DFT results

Within r2SCAN+U, copper stannate (Cc, monoclinic) is found to have a volume per atom of 11.2 A^3/atom.
Fe3 In4 Mn1 O12 (Pmmn, orthorhombic) was studied in r2SCAN+U, where its calculated density equals 6.16 g/cc and its energy relative to competing phases equals 4 meV atom⁻¹.
Al2 Cr1 (Cmcm, orthorhombic) was studied in r²SCAN, where its magnetic moment per atom equals 0.00 μB per atom.
Within r²SCAN, Ge1 O4 Ti1 (I41/a, tetragonal) is found to have a shear modulus μ of 57.3 GPa and an elastic modulus of 158 GPa.
Within r2SCAN+rVV10, Rh2 S6 Si1 Zn1 (P42/nmc, tetragonal) is found to have a volume per atom of 17.8 A^3/atom.
Co3 Cu2 H3 (I4/mmm, tetragonal) (double counting: fixed, bands: r2scan, kelvin: 600) was studied in r2SCAN+DMFT at 600 K with a fixed double counting, where its spectral weight on magnetic ions normalised to the total at the poorer edge of the DMFT energy gap, assigned 0 if there is no gap or a broad band sets it equals 0.00 %.
Within r2SCAN+DMFT at 600 K with J = 0.5 eV and a fixed double counting, paramagnetic, Mg2 Mo6 N12 V3 (P-31m, trigonal) (j: 0.5, double counting: fixed, bands: r2scan, kelvin: 600) is found to have an Eg (DMFT, paramagnetic) of 0.0 eV, a DMFT long-time local moment along one axis in the paramagnetic state, maximum over sites of 0.77 μB and a maximum instantaneous local moment along a single axis (DMFT) of 1.85 μB.
Cu1 Ga3 O6 (Pc, monoclinic) was studied in r²SCAN, where its calculated minimum direct band gap equals 0.83 eV.